Simulation summary

orthorhombic bismuth triselenide (Bi<sub>2</sub>Se<sub>3</sub>) (Pnma), (100) facet, 5.8 Å thin film by WC → valence band maximum below the vacuum level 5.45 eV
monoclinic Al<sub>4</sub>AsSb<sub>3</sub>(010) (Cm), 10.7 Å thin film by HSE03 → valence band maximum below the vacuum level 5.26 eV
Ga3PAs2 (I-4m2), (100) surface, 7.9 Å film by r2SCAN+D3(BJ) → valence band maximum below the vacuum level 5.32 eV
tetragonal AlInN<sub>2</sub>(110) (I-42d), 8.3 Å thin film by DFT (PBEsol) → valence band maximum below the vacuum level 5.29 eV
hexagonal ZnPbTe<sub>2</sub> (P6<sub>3</sub>mc), two-dimensional crystal, 1L nanosheet by DFT-LDA (remark: doubtful) → valence band maximum below the vacuum level 5.51 eV
LiCuO2 (C2/m), (100) surface, 7.5 Å film by DFT (PBEsol) → valence band maximum below the vacuum level 5.98 eV
rhombohedral AsSbSeTe<sub>2</sub> (R3m), two-dimensional crystal, 3 ML by DFT-LDA → valence band maximum below the vacuum level 4.98 eV
rhombohedral indium monosulfide (InS) (R3m), two-dimensional crystal, 4 ML by PBE+D3(BJ) (remark: doubtful) → valence band maximum below the vacuum level 5.91 eV
orthorhombic SiGe(100) (Imm2), d<sub>slab</sub> = 3.9 Å, hydrogen termination by DFT (PBE) → valence band maximum below the vacuum level 4.98 eV
Ga2TeSe (P-3m1), sheet, 1 layer by r2SCAN+D4 (remark: doubtful) → valence band maximum below the vacuum level 5.70 eV
1T-SnSe2 (P-3m1), sheet, 4 layers by PBE+D3(BJ) → valence band maximum below the vacuum level 5.85 eV
4H-cadmium(II) iodide (P6<sub>3</sub>mc), two-dimensional crystal, 3 ML by DFT-LDA → valence band maximum below the vacuum level 6.28 eV
α-PbO2-type germanium oxide(001), 9.7 Å thin film by DFT (PBE) → valence band maximum below the vacuum level 7.51 eV
tetragonal Hf<sub>2</sub>MgN<sub>3</sub>I(110) (P4/mmm), 4.5 Å thin film by DFT (PBE) → valence band maximum below the vacuum level 4.84 eV
titania (anatase), (110) facet, 6.7 Å thin film by HSE06 hybrid DFT → valence band maximum below the vacuum level 7.51 eV; vs measured: TiO2 (anatase, I41/amd): ionisation energy = 7.3 eV (valence band maximum relative to vacuum)
rhombohedral SnGeSeTe(11-20) (R3m), 8.5 Å thin film by DFT (PBE) → valence band maximum below the vacuum level 4.78 eV
Hf<sub>3</sub>SeS<sub>5</sub>, two-dimensional crystal by HSE06 hybrid DFT → valence band maximum below the vacuum level 6.71 eV
zincblende gallium antimonide(110), 13.2 Å thin film by DFT (PBE) → valence band maximum below the vacuum level 4.48 eV; vs measured: ionisation energy = 4.76 eV (single crystal, (110) face, photoelectric threshold)
rhombohedral Al<sub>4</sub>P<sub>3</sub>As(11-20) (R3m), 3.9 Å thin film by HSE06 hybrid DFT → valence band maximum below the vacuum level 6.42 eV
PtSSe, two-dimensional crystal by HSE06 hybrid DFT (remark: doubtful) → valence band maximum below the vacuum level 6.93 eV
silicon nitride (Si<sub>3</sub>N<sub>4</sub>), (0001)-oriented film, t ≈ 7 Å, outermost N atoms replaced with P by HSE06@PBE → valence band maximum below the vacuum level 6.71 eV
NaHS (P21/m), (100) surface, 11.3 Å film by HSE06 hybrid DFT → valence band maximum below the vacuum level 5.66 eV
carbon (C), substitutional Ge atom in a sheet, 1/32 substitution by DFT (PBEsol) (remark: doubtful) → valence band maximum below the vacuum level 4.69 eV
monoclinic In2GaAlN4 (indium gallium aluminum nitride) (Cm, #8), (010) surface, 5.0 Å thick by DFT (PBE) → valence band maximum below the vacuum level 5.22 eV